| formula | case | theory | remark | result |
|---|---|---|---|---|
| CH3CHCH2 on Si-terminated Mo3Si(110) | - | rev-vdW-DF2 | - | ΔZPE_ads 0.03 eV; net QTAIM charge on the adsorbate -0.61 e; work function change upon adsorption at one adsorbate per 1.35 nm² -0.32 eV; largest harmonic frequency of the adsorbed species 3011 cm-1 |
| amorphous In-Ga oxide (In:Ga = 1:5) | Ga atom (bonded to 5 O; 3.24 Å from the defect) at interstitial H (charge -1; as H on metal; nearest metals Ga at 1.6 Å, Ga at 2.6 Å, Ga at 3.1 Å, Ga at 3.2 Å and Ga at 3.3 Å) | r²SCAN | such values missed their lab check; a learned potential made the glass; usually not the lowest form at this charge | ⁷¹Ga QCC (C_Q) 24.7 MHz; asymmetry parameter of the nuclear quadrupole interaction 0.83 |